At the HSE12s level, Ba₂Pt₄Ga₃Sb [C222, No. 21] shows a near-Fermi-level density of states (DOS, window half-width ≈ 0.4 eV) of 0.320 states/eV per atom.
At the DFT-PBEsol level, TiTa₈ [I4/mmm, No. 139] (remark: without LO-TO splitting) shows a highest optical phonon frequency at Γ of 206 cm-1.
According to GFN1-xTB (tight binding), I substituting for Se (site 2 of 4) in NbW3Se8 [Pmm2] (1 in 16) has a near-Fermi-level density of states (DOS, window half-width ≈ 0.4 eV) of 0.251 states/eV per atom.
At the hybrid DFT (HSE06) level, Zr₃Pd₂In [P4/mmm, No. 123] (remark: doubtful: it relaxed to a cell whose proportions differ from the given one's by over 8%) shows a near-Fermi-level density of states (DOS, window half-width ≈ 0.4 eV) of 0.672 states/eV per atom.
At the DFT-PBEsol level, an Y_Ta center in cubic TaC (substituted fraction x = 1/16) (remark: doubtful) shows a ΔE_sub of 0.91 eV.
According to PET-OMat-S (machine-learned potential), VW₂Si₆ [Immm, No. 71] (remark: without LO-TO splitting) has a highest optical phonon frequency at Γ of 443 cm-1.
At the DFT (r2SCAN) level, a Pb_Zn center (site 1 of 2) in 4H-ZnS (substituted fraction x = 1/16) shows a ΔE_sub of 2.28 eV.
At the MS0 level, a V_Nb× center in Nb₂Rh₃Zn [P4/mmm, No. 123] (relative to the pure elements, supercell of 24 atoms) (remark: doubtful: it includes the strain energy of another functional's geometry) shows a defect formation enthalpy ΔH_f of 2.39 eV.
According to r2SCAN+SOC, ordered PdIn₀.₇₅Al₀.₂₅ [P4/mmm, No. 123] has a near-Fermi-level density of states (DOS, window half-width ≈ 0.2 eV) of 0.310 states/eV per atom.
According to DFT-PBEsol, a neutral Cu-on-As antisite in CaCuAs [I41md] (30-atom cell, from the pure elements) has a defect formation enthalpy ΔH_f of 2.50 eV.
According to DFT (r2SCAN), a Hᵢ× center in Zr₅SnSb₂ [C2/c, No. 15] (periodic cell with 32 atoms) has a max. displacement of host atoms of 0.230 Å.
According to hybrid DFT (HSE06), La3RuIn [R3c] has a near-Fermi-level density of states (DOS, window half-width ≈ 0.4 eV) of 0.563 states/eV per atom.
According to DFT-PBEsol, a Sc_Ag× center in Sc₂PdAg [P4/mmm, No. 123] (periodic cell with 32 atoms) (remark: doubtful: the average over energy may be far from the value at the Fermi level itself, and can even change the other way) has a near-Fermi-level density of states (DOS, window half-width ≈ 0.4 eV) of 0.928 states/eV per atom.
According to DFT (LDA), the (0001) surface plane of IrCo [R3̄m, No. 166] (8.3 Å thick film) has a near-Fermi-level density of states (DOS, window half-width ≈ 0.2 eV) of 1.667 states/eV per atom, a spin polarization P close to the Fermi level of -33.21 % and a maximum spin magnetic moment on a single atom of 1.732 μB.
At the PET-OMAD-S (machine-learned potential) level, CaIr₂Zn₄ [I4/mmm, No. 139] shows a lowest zone-centre optic mode frequency (negative when imaginary) of 83.99 cm-1.
At the r2SCAN-L level, a neutral Sn interstitial in La3IrPd2Sn3 [P-62m] (27-atom cell, from the pure elements) (remark: doubtful: it includes the strain energy of another functional's geometry) shows a defect formation enthalpy ΔH_f of 2.77 eV.